{"compound": "SrLaGa4", "space_group": "P6/mmm, No. 191", "system": "F_i defect", "method": "r²SCAN", "binding energy E_b of one inserted F atom [eV]": 4.43, "volume change on inserting one F atom [Å3]": 8.0, "net spin moment change of the simulation cell after inserting one fluorine atom [Bohr magnetons]": 0.00}
{"compound": "NaCeFe4As4", "space_group": "P4/mmm, No. 123", "method": "r²SCAN", "ΔH_f [eV per atom]": -0.49}
{"compound": "TlCuZrSe3", "space_group": "Cmcm, No. 63", "method": "HSE06", "theoretical energy band gap [eV]": 1.05}
{"compound": "La3TlN(100) surface", "space_group": "Pm-3m, No. 221", "method": "r2SCAN+rVV10", "E_surf [J/m2]": 1.02}
{"compound": "AgSbBr4", "space_group": "C2/c, No. 15", "method": "HSE06", "theoretical lowest direct bandgap [eV]": 2.89}
{"compound": "LaMg3Sb3", "space_group": "P63/mmc", "method": "r2SCAN+rVV10", "magnetic moment [Bohr magnetons per atom]": 0.00}
{"compound": "Pb16Ti7GeO32", "space_group": "Cm, No. 8", "method": "r2SCANh", "magnetic moment [Bohr magnetons per atom]": 0.00}
{"compound": "MnSi35C36", "space_group": "P3m1, No. 156", "method": "r²SCAN", "V/N [A^3/atom]": 10.4}
{"compound": "La3CuO(130) surface", "space_group": "Cmcm, No. 63", "method": "r²SCAN", "work function Φ [eV]": 2.63}
{"compound": "La2CCl", "space_group": "R-3m", "method": "r²SCAN", "bulk elastic modulus [GPa]": 68}
{"compound": "Tb2In3Pb3", "space_group": "Pmmm", "method": "r2SCAN+rVV10", "rigidity modulus [GPa]": 24, "elastic modulus [GPa]": 64}
{"compound": "wurtzite gallium arsenide", "space_group": "P63mc, No. 186", "measured": "GaAs (F-43m): formation enthalpy -17 kcal/mol (298 K)", "method": "r2SCAN+rVV10", "ΔH_f [eV per atom]": -0.42}
{"compound": "Cs16Hg7ZnI8Br24", "space_group": "Cm, No. 8", "method": "HSEsol", "theoretical energy band gap [eV]": 3.60}
{"compound": "SmFe4Co", "space_group": "P-6m2", "system": "(11-21) surface", "method": "r²SCAN", "E_surf [J/m2]": 1.94}
{"compound": "KCu9Si4(001) surface", "space_group": "I4/mcm, No. 140", "method": "r²SCAN", "E_surf [J/m2]": 1.09}
{"compound": "Ga2MoO6", "space_group": "P42/mnm", "method": "an optimally tuned hybrid with spin-orbit coupling", "theoretical energy band gap [eV]": 2.19}